formula & symmetry & method & remark & formation energy [eV atom⁻¹] \\
\hline
trigonal Al$_{2}$In$_{3}$BP$_{6}$ & No. 156 & OFR2 & - & -0.25 \\
monoclinic C$_{25}$H$_{23}$NS & No. 5 & PBEsol+D3(BJ) & doubtful: it includes the strain energy of another functional's geometry & -0.02 \\